aqueous conversion of [ZnI(H2O)5]⁺ (octahedral, singlet) to [ZnI(H2O)3]⁺ (tetrahedral, singlet), balanced by liquid water; r2SCAN-D4/SMD//B3LYP-D4 with no outer waters (remark: not checked against measurements); standard free energy change ΔG° at 25 °C: 5.6 kJ/mol
InGaZnO4 in the amorphous phase, In atom (bonded to 5 O; 3.20 Å from the defect) at an O vacancy holding one H (charge -1; as H on metal; the missing O was bonded to 1 In, 1 Ga and 1 Zn; nearest metals In at 1.6 Å, Ga at 1.7 Å, Zn at 2.5 Å, Zn at 2.7 Å and Ga at 3.7 Å); LAK on r2SCAN geometries (remark: such values missed their lab check, which had only other elements; a learned potential made the glass; metals trap two of the electrons, and in HSE06 such forms are almost never as stable as charge +1); ¹¹⁵In quadrupolar coupling constant C_Q: -222 MHz